Computed values

compound	case	functional	remark	indium-115 quadrupolar coupling C_Q [MHz]
amorphous form of In2O3	In atom (bonded to 5 O; 3.90 Å from the defect) at interstitial H (charge +1; as a hydroxyl; nearest metals In at 2.4 Å, In at 2.4 Å, In at 2.5 Å, In at 2.7 Å and In at 3.5 Å)	LAK on r2SCAN geometries	such values missed their lab check, which had only other elements; a learned potential made the glass; the structure isn't a minimum in HSE06	192